Computed values

With DFT-r2SCAN, we obtain for Cu6TaVS8 (space group P-4m2, no. 115) (remark: signs depend on the cell's orientation) a d15 coefficient of -4.8 pC/N and a d31 coefficient of -2.5 pC/N.
With DFT-r2SCAN, we obtain for ZnInGaSe2S2 (space group P1) (remark: signs depend on the cell's orientation) a d21 coefficient of -0.3 pC/N, a d22 coefficient of 0.4 pC/N, a d23 coefficient of 0.2 pC/N, a d24 coefficient of 2.1 pC/N, a d25 coefficient of 4.2 pC/N and a d26 coefficient of -0.2 pC/N.
Calculations on K3WO(SH)S3 (space group Pmn21, no. 31) with r2SCAN+rVV10 and r2SCAN (remark: signs depend on the cell's orientation) yield a d15 coefficient of 6.9 pC/N, a d24 coefficient of 0.4 pC/N, a d31 coefficient of 2.9 pC/N, a d32 coefficient of 1.2 pC/N and a d33 coefficient of -0.9 pC/N.
Calculations on TeS2 (tellurium disulfide) (space group C2, no. 5) with r2SCAN+rVV10 and r2SCAN (remark: signs depend on the cell's orientation) yield a d34 coefficient of -19.9 pC/N and a d36 coefficient of -15.1 pC/N.
Calculations on ZnMnIn4S8 (space group Cm, no. 8) with r2SCAN+rVV10 and PBEsol+U (remark: signs depend on the cell's orientation) yield a d11 coefficient of -7.8 pC/N, a d12 coefficient of 0.4 pC/N, a d13 coefficient of 0.4 pC/N, a d15 coefficient of -1.0 pC/N, a d24 coefficient of -1.7 pC/N and a d26 coefficient of 1.3 pC/N.
Calculations on MnTiVSe4 (space group Cm) with r2SCAN+U and PBEsol+U (remark: signs depend on the cell's orientation) yield a d31 coefficient of -2.1 pC/N, a d32 coefficient of -3.2 pC/N, a d33 coefficient of 3.7 pC/N and a d35 coefficient of 10.8 pC/N.
Calculations on CsZn2(BO3)Cl2 (space group R32) with DFT-r2SCAN (remark: signs depend on the cell's orientation) yield a d11 coefficient of 2.6 pC/N and a d14 coefficient of -4.3 pC/N.
With DFT-r2SCAN, we obtain for SrZnOS (strontium zinc oxysulfide) (space group Cmc21, no. 36) (remark: signs depend on the cell's orientation) a d15 coefficient of -13.9 pC/N, a d24 coefficient of -14.2 pC/N, a d31 coefficient of -0.1 pC/N, a d32 coefficient of -4.2 pC/N and a d33 coefficient of 1.3 pC/N.
With DFT-r2SCAN, we obtain for Cu3VTeS3 (space group R3m, no. 160) (remark: signs depend on the cell's orientation) a d15 coefficient of -2.1 pC/N, a d22 coefficient of -2.5 pC/N, a d31 coefficient of -1.7 pC/N and a d33 coefficient of 1.7 pC/N.
Calculations on beta-barium metaphosphate with DFT-r2SCAN (remark: signs depend on the cell's orientation) yield a d14 coefficient of 1.6 pC/N, a d25 coefficient of 3.7 pC/N and a d36 coefficient of 0.5 pC/N.
With DFT-r2SCAN, we obtain for ZnGeAsP (space group Cc) (remark: signs depend on the cell's orientation) a d31 coefficient of 1.2 pC/N, a d32 coefficient of -1.1 pC/N, a d33 coefficient of 0.0 pC/N and a d35 coefficient of -0.2 pC/N.
With r2SCAN+rVV10 and r2SCAN, we obtain for Cd2ZnTe3 (space group Cc) (remark: signs depend on the cell's orientation) a d31 coefficient of -0.8 pC/N, a d32 coefficient of -0.5 pC/N, a d33 coefficient of 1.4 pC/N and a d35 coefficient of 0.1 pC/N.
With r2SCAN+rVV10 and r2SCAN, we obtain for SnP2Se6 (space group R3) (remark: signs depend on the cell's orientation) a d11 coefficient of 0.2 pC/N, a d14 coefficient of -14.1 pC/N, a d15 coefficient of 3.3 pC/N, a d22 coefficient of -1.1 pC/N, a d31 coefficient of 0.0 pC/N and a d33 coefficient of 0.7 pC/N.
Calculations on Mg3Fe3(PO4)4 (space group P1, no. 1) with r2SCAN+U and HSE06 (remark: signs depend on the cell's orientation) yield a d31 coefficient of 0.1 pC/N, a d32 coefficient of -0.1 pC/N, a d33 coefficient of -0.2 pC/N, a d34 coefficient of 0.1 pC/N, a d35 coefficient of 0.4 pC/N and a d36 coefficient of -0.1 pC/N.
With r2SCAN+U and HSE06, we obtain for Nb4VO12 (space group P1, no. 1) (remark: signs depend on the cell's orientation) a d21 coefficient of -5.6 pC/N, a d22 coefficient of -15.5 pC/N, a d23 coefficient of 7.9 pC/N, a d24 coefficient of 5.4 pC/N, a d25 coefficient of 1.9 pC/N and a d26 coefficient of 1.9 pC/N.
Calculations on Ag3PdF7 (space group Cm, no. 8) with DFT-r2SCAN (remark: signs depend on the cell's orientation) yield a d11 coefficient of -5.7 pC/N, a d12 coefficient of 2.2 pC/N, a d13 coefficient of 6.6 pC/N, a d15 coefficient of 6.0 pC/N, a d24 coefficient of 53.3 pC/N and a d26 coefficient of 6.1 pC/N.
Calculations on ZnS (zinc sulfide) (space group P3m1, no. 156) with DFT-r2SCAN (remark: signs depend on the cell's orientation) yield a d15 coefficient of -2.7 pC/N, a d22 coefficient of 0.0 pC/N, a d31 coefficient of -0.9 pC/N and a d33 coefficient of 1.6 pC/N.
Calculations on La3MgAlSe7 (space group P63, no. 173) with r2SCAN+rVV10 and r2SCAN (remark: signs depend on the cell's orientation) yield a d14 coefficient of -1.2 pC/N, a d15 coefficient of 3.4 pC/N, a d31 coefficient of 22.4 pC/N and a d33 coefficient of -57.5 pC/N.
Calculations on Zn2CoO4 (space group P4122, no. 91) with r2SCAN+U and HSE06 (remark: signs depend on the cell's orientation) yield a d14 coefficient of 0.3 pC/N.
Calculations on Al2Te2Se (space group Imm2, no. 44) with r2SCAN+rVV10 and r2SCAN (remark: signs depend on the cell's orientation) yield a d15 coefficient of 5.5 pC/N, a d24 coefficient of 10.6 pC/N, a d31 coefficient of 1.1 pC/N, a d32 coefficient of 0.7 pC/N and a d33 coefficient of 0.8 pC/N.
With r2SCAN+rVV10 and r2SCAN, we obtain for BaAgAuSnSe4 (space group C2, no. 5) (remark: signs depend on the cell's orientation) a d34 coefficient of 10.8 pC/N and a d36 coefficient of 11.3 pC/N.
Calculations on Zr3Ni4Sb2As2 (space group I-42m, no. 121) with DFT-r2SCAN (remark: signs depend on the cell's orientation) yield a d14 coefficient of 1.3 pC/N and a d36 coefficient of 2.3 pC/N.
Calculations on Lu2Ti2O7 (lutetium titanate) (space group P21, no. 4) with DFT-r2SCAN (remark: signs depend on the cell's orientation) yield a d14 coefficient of 0.7 pC/N, a d16 coefficient of -1.3 pC/N, a d21 coefficient of 1.8 pC/N, a d22 coefficient of -4.4 pC/N, a d23 coefficient of -0.7 pC/N and a d25 coefficient of 0.4 pC/N.
Calculations on YFeSbO6 (space group P312, no. 149) with r2SCAN+U and PBEsol+U (remark: signs depend on the cell's orientation) yield a d14 coefficient of 2.0 pC/N and a d22 coefficient of -3.4 pC/N.
With r2SCAN and HSE06, we obtain for BaCrTeO6 (space group C2) (remark: signs depend on the cell's orientation) a d34 coefficient of 5.3 pC/N and a d36 coefficient of 5.2 pC/N.
Calculations on CdBeTe2 (space group Pmc21, no. 26) with r2SCAN+rVV10 and r2SCAN (remark: signs depend on the cell's orientation) yield a d15 coefficient of -2.2 pC/N, a d24 coefficient of -2.5 pC/N, a d31 coefficient of -0.3 pC/N, a d32 coefficient of -0.6 pC/N and a d33 coefficient of 0.1 pC/N.
With DFT-r2SCAN, we obtain for ZnGeTeO6 (space group P312, no. 149) (remark: signs depend on the cell's orientation) a d14 coefficient of -1.6 pC/N and a d22 coefficient of 0.2 pC/N.
Calculations on Cd3BeO4 (space group Pmn21) with DFT-r2SCAN (remark: signs depend on the cell's orientation) yield a d15 coefficient of 17.1 pC/N, a d24 coefficient of 18.4 pC/N, a d31 coefficient of 7.7 pC/N, a d32 coefficient of 8.3 pC/N and a d33 coefficient of -15.5 pC/N.
With DFT-r2SCAN, we obtain for zincblende gallium arsenide (remark: signs depend on the cell's orientation) a d14 coefficient of -4.0 pC/N. In the lab, it shows a piezoelectric coefficient d14 of 2.6 pC/N (zincblende, 300 K).
With DFT-r2SCAN, we obtain for SrZnO2 (strontium zinc oxide) (space group P3121, no. 152) (remark: signs depend on the cell's orientation) a d11 coefficient of 19.5 pC/N and a d14 coefficient of 2.6 pC/N.
With r2SCAN+rVV10 and r2SCAN, we obtain for ZnInGaTe2Se2 (space group P1, no. 1) (remark: signs depend on the cell's orientation) a d11 coefficient of -1.5 pC/N, a d12 coefficient of 0.7 pC/N, a d13 coefficient of 0.2 pC/N, a d14 coefficient of 3.6 pC/N, a d15 coefficient of -1.9 pC/N and a d16 coefficient of 0.5 pC/N.
With DFT-r2SCAN, we obtain for ZnGaAlS4 (space group I-4, no. 82) (remark: signs depend on the cell's orientation) a d14 coefficient of 2.8 pC/N, a d15 coefficient of 0.1 pC/N, a d31 coefficient of 0.0 pC/N and a d36 coefficient of 3.8 pC/N.